DFT results

At the PBE+D3(BJ) level, tetragonal molybdenum mononitride (MoN) in I4/mmm shows a density of states within about 0.2 eV of the Fermi level of 0.477 states/eV per atom and an energy relative to the NiAs type structure of 313.7 meV/atom.
At the GFN1-xTB (tight binding) level, Si2CGe in Pmn21 (-2.25% biaxial strain in the (001) plane) shows a density of states within about 0.2 eV of the Fermi level of 0.082 states/eV per atom, an energy relative to the unstrained cell of 9.759 meV/atom and a mean in-plane stress, positive in tension of -4.368 GPa.